indium zinc oxide (amorphous, 1 In per 5 Zn), Zn atom (neighbours O at 1.98, 1.98 and 2.00 Å; H at 1.69 Å; nearest metal Zn at 2.92 Å; 1.69 Å from the defect) at an O vacancy holding two H (charge +2; as one H on metal and a hydroxyl; the missing O was bonded to 2 In and 2 Zn; nearest metals Zn at 1.9 Å, Zn at 1.9 Å, In at 2.6 Å, In at 2.9 Å and Zn at 3.3 Å)
functional: HSE06 on r2SCAN geometries
remark: such values missed their lab check; a learned potential made the glass
nuclear quadrupole coupling constant C_Q of ⁶⁷Zn: 6.7 MHz
electric field gradient asymmetry parameter: 0.31

amorphous multicomponent oxide with In, Ga and Zn cations in a mole ratio of 1:1:2, Zn atom (bonded to 4 O; 2.44 Å from the defect) at interstitial H (charge +1; as a hydroxyl; nearest metals Zn at 2.4 Å, Zn at 2.6 Å, Ga at 2.6 Å, In at 2.8 Å and Ga at 2.8 Å)
functional: HSE06 on r2SCAN geometries
remark: such values missed their lab check; a learned potential made the glass
nuclear quadrupole coupling constant C_Q of ⁶⁷Zn: 18.5 MHz

amorphous In-Ga-Zn oxide (In:Ga:Zn = 1:3:6), Zn atom (bonded to 4 O; 3.50 Å from the defect) at an O vacancy (charge 0; the missing O was bonded to 1 In, 1 Ga and 2 Zn; nearest metals Zn at 1.6 Å, Zn at 1.7 Å, In at 2.2 Å, Ga at 2.4 Å and Zn at 2.8 Å)
functional: LAK on r2SCAN geometries
remark: such values missed their lab check; a learned potential made the glass
nuclear quadrupole coupling constant C_Q of ⁶⁷Zn: 13.0 MHz

indium zinc oxide (amorphous, 1 In per 3 Zn), Zn atom (bonded to 3 O and 1 H; to 4 O without the defect; 1.78 Å from the defect) at an O vacancy holding one H (charge +1; as H on metal; the missing O was bonded to 1 In and 3 Zn; nearest metals Zn at 2.0 Å, Zn at 2.1 Å, In at 2.4 Å, Zn at 2.8 Å and Zn at 3.4 Å)
functional: HSE06 on r2SCAN geometries
remark: such values missed their lab check; a learned potential made the glass
nuclear quadrupole coupling constant C_Q of ⁶⁷Zn: 51.4 MHz

gallium zinc oxide (amorphous, 1 Ga per 5 Zn), Zn atom (bonded to 4 O at 1.90 to 2.05 Å), melt-quench model no. 5, without defects
functional: LAK on r2SCAN geometries
remark: such values missed their lab check; a learned potential made the glass
nuclear quadrupole coupling constant C_Q of ⁶⁷Zn: 25.1 MHz

amorphous multicomponent oxide with In, Ga and Zn cations in a mole ratio of 5:1:3, Zn atom (bonded to 5 O; to 4 O without the defect; 3.66 Å from the defect) at an O vacancy with one H 3.7 Å away (charge +1; as H on metal; the missing O was bonded to 3 In and 1 Zn; the metals nearest to the vacant site are Zn at 1.6 Å, In at 2.1 Å, In at 2.6 Å, Zn at 3.0 Å and In at 3.0 Å)
functional: DFT (r2SCAN)
remark: such values missed their lab check; a learned potential made the glass
nuclear quadrupole coupling constant C_Q of ⁶⁷Zn: 34.9 MHz
electric field gradient asymmetry parameter: 0.47

indium zinc oxide (amorphous, 1 In per 2 Zn), Zn atom (bonded to 4 O at 1.92 to 2.07 Å) (the higher in coupling of 2 such), melt-quench model no. 4, without defects
functional: LAK on r2SCAN geometries
remark: such values missed their lab check; a learned potential made the glass; the sign means little, as η is near 1
nuclear quadrupole coupling constant C_Q of ⁶⁷Zn: 22.4 MHz

amorphous multicomponent oxide with In, Ga and Zn cations in a mole ratio of 2:1:3, Zn atom (bonded to 4 O; 3.81 Å from the defect) at an O vacancy holding one H (charge -1; as H on metal; the missing O was bonded to 1 In and 2 Zn; nearest metals Zn at 1.2 Å, In at 1.8 Å, Zn at 2.0 Å, Zn at 3.2 Å and Zn at 3.3 Å)
functional: LAK on r2SCAN geometries
remark: such values missed their lab check; a learned potential made the glass; it may ionize in a larger cell; metals trap two of the electrons, and in HSE06 such forms are almost never as stable as charge +1
nuclear quadrupole coupling constant C_Q of ⁶⁷Zn: 24.9 MHz